YSc4N5 (space group I4/m), (100) surface, 14.4 Å film | rev-vdW-DF2 (remark: doubtful: it includes the strain energy of another functional's geometry) | E_surf 1.8 J/m2
tetragonal B2NP (space group P-4m2), (100) slab, 10.1 Å film | DFT (PBEsol) | E_surf 1.4 J/m2
hexagonal CsY2TlSe4 (space group P-6m2), (11-20) slab, 4.1 Å film | DFT (r2SCAN) | E_surf 0.4 J/m2
trigonal SrRu2O6 (space group P-31m), (10-11) slab, 13.5 Å film | DFT (PBEsol) | E_surf 0.7 J/m2